reaction Ta((CH3)3CN)(CH3NCH2)(N(CH3)2)2* → Ta((CH3)3CN)(N(CH3)2)2* + CH3NCH2* on Al-terminated Al3Ta(110) by harmonic transition-state theory on rev-vdW-DF2 (remark: this method missed its lab check on barriers; the saddle has no imaginary mode on a rigid slab) -> 200 °C forward rate constant, log10(k/s⁻¹) 2.0, 300 °C forward rate constant, log10(k/s⁻¹) 4.1, 400 °C forward rate constant, log10(k/s⁻¹) 5.6, log10 of the reverse rate constant in s⁻¹ at 300 °C, per site at unit coverages 4.6
elementary step CF3CHO* + * → CF3CO* + H* on Ru(0001) by harmonic transition-state theory on RPBE//rev-vdW-DF2 -> 200 °C forward rate constant, log10(k/s⁻¹) 12.5, 300 °C forward rate constant, log10(k/s⁻¹) 12.7, 400 °C forward rate constant, log10(k/s⁻¹) 12.8, log10 of the reverse rate constant in s⁻¹ at 300 °C, per site at unit coverages 8.0, log10 of the reactive sticking probability at 300 °C -2.2
dissociation of adsorbed CH3N(CH3)CH2CH(CH2)O into CH3N(CH3)CH2CHCH2* and O* on Al-terminated θ-CuAl2(001) by harmonic transition-state theory on optB88-vdW//rev-vdW-DF2 (remark: the same calculation in rev-vdW-DF2 missed its lab check on barriers; the surface itself rearranges) -> 200 °C forward rate constant, log10(k/s⁻¹) 10.2, 300 °C forward rate constant, log10(k/s⁻¹) 10.8, 400 °C forward rate constant, log10(k/s⁻¹) 11.2
SiI3OCH3(a) → CH3O(a) + SiI3(a) at the Si-terminated NbSi2(10-12) surface by harmonic transition-state theory on rev-vdW-DF2 (remark: this method missed its lab check on barriers; the path may rise further; a lower path, on which other bonds change too, may exist; only an estimate, as no saddle converged; further bonds break past the saddle) -> 200 °C forward rate constant, log10(k/s⁻¹) 10.6, 300 °C forward rate constant, log10(k/s⁻¹) 11.0, 400 °C forward rate constant, log10(k/s⁻¹) 11.3, log10 of the reverse rate constant in s⁻¹ at 300 °C, per site at unit coverages -0.6, log10 of the reactive sticking probability at 300 °C -0.6
O loss from CO2* to give CO* and O* on the Si-terminated (112) facet of tetragonal-phase MoSi2 already covered by 12.1 O adatoms per nm², 1.24 nm² cell by harmonic transition-state theory on rev-vdW-DF2 (remark: this method missed its lab check on clean surfaces' barriers; the surface itself rearranges; the layer has a lower arrangement that the search missed; the barrier may be too high, as the path starts above the reactants' lowest state; the layer rearranges into a higher form than its reference, and a lower one may exist; may include a further rebuilding of the surface) -> 200 °C forward rate constant, log10(k/s⁻¹) 1.7, 300 °C forward rate constant, log10(k/s⁻¹) 3.7, 400 °C forward rate constant, log10(k/s⁻¹) 5.1
CH2CHCH2* → CH2CHCH* + H* on Si-precovered Co/Si-terminated CoSi(100) (13.7 Si/nm²), 1.17 nm² cell by harmonic transition-state theory on r2SCAN+rVV10//rev-vdW-DF2 (remark: the same calculation in rev-vdW-DF2 missed its lab check on clean surfaces' barriers; the surface itself rearranges; the layer rearranges into a higher form than its reference, and a lower one may exist; the barrier may be far too high, as the path may not begin at the reactant's lowest pose; the slab's lower magnetic state isn't used) -> 200 °C forward rate constant, log10(k/s⁻¹) -7.7, 300 °C forward rate constant, log10(k/s⁻¹) -3.9, 400 °C forward rate constant, log10(k/s⁻¹) -1.2
cyclo[CH2CH2CH2CH2CH2CH]* + * → cyclo[CH2CH2CH2CH2CHCH]* + H* over Mo(321) by harmonic transition-state theory on RPBE//rev-vdW-DF2 -> 200 °C forward rate constant, log10(k/s⁻¹) 10.4, 300 °C forward rate constant, log10(k/s⁻¹) 10.8, 400 °C forward rate constant, log10(k/s⁻¹) 11.2, log10 of the reverse rate constant in s⁻¹ at 300 °C, per site at unit coverages 7.6
the reaction SiH3F* → SiH2F* + H* on Ir(211) by harmonic transition-state theory on optB88-vdW//rev-vdW-DF2 (remark: the same calculation in rev-vdW-DF2 missed its lab check on barriers; it probably has a faster way to split; no saddle was found on the path) -> 200 °C forward rate constant, log10(k/s⁻¹) 12.8, 300 °C forward rate constant, log10(k/s⁻¹) 12.9, 400 °C forward rate constant, log10(k/s⁻¹) 12.9, log10 of the reactive sticking probability at 300 °C 0.0
surface reaction SiBr3CH3(ad) → SiBr3(ad) + CH3(ad) on Si-terminated TiSi2(021) (C49 phase, axis order a < c < b) by harmonic transition-state theory on r2SCAN+rVV10//rev-vdW-DF2 (remark: the same calculation in rev-vdW-DF2 missed its lab check on barriers) -> 200 °C forward rate constant, log10(k/s⁻¹) -5.5, 300 °C forward rate constant, log10(k/s⁻¹) -2.2, 400 °C forward rate constant, log10(k/s⁻¹) 0.1, log10 of the reverse rate constant in s⁻¹ at 300 °C, per site at unit coverages -10.2, log10 of the reactive sticking probability at 300 °C -15.5
reaction Mo(N(CH3)2)3N* → Mo(N(CH3)2)2N* + N(CH3)2* on Mo/N-terminated β-Mo2N(001) by harmonic transition-state theory on RPBE//rev-vdW-DF2 -> 200 °C forward rate constant, log10(k/s⁻¹) 7.3, 300 °C forward rate constant, log10(k/s⁻¹) 8.3, 400 °C forward rate constant, log10(k/s⁻¹) 9.1, log10 of the reverse rate constant in s⁻¹ at 300 °C, per site at unit coverages 9.0
reaction Rh(cod)(Cp)* → Rh(cod)* + (Cp)* on Rh(211), cod: 1,5-cyclooctadiene by harmonic transition-state theory on rev-vdW-DF2 (remark: this method missed its lab check on barriers) -> 200 °C forward rate constant, log10(k/s⁻¹) 10.9, 300 °C forward rate constant, log10(k/s⁻¹) 11.3, 400 °C forward rate constant, log10(k/s⁻¹) 11.6, log10 of the reverse rate constant in s⁻¹ at 300 °C, per site at unit coverages -3.4, log10 of the reactive sticking probability at 300 °C 0.0
WOCl4(ads) → WCl4(ads) + O(ads) on Si-terminated tetragonal WSi2(112) by harmonic transition-state theory on optB88-vdW//rev-vdW-DF2 (remark: the same calculation in rev-vdW-DF2 missed its lab check on barriers; the surface itself rearranges; a lower path, on which other bonds change too, may exist; a reactant or product has no intact minimum) -> 200 °C forward rate constant, log10(k/s⁻¹) 0.8, 300 °C forward rate constant, log10(k/s⁻¹) 2.9, 400 °C forward rate constant, log10(k/s⁻¹) 4.3, log10 of the reactive sticking probability at 300 °C 0.0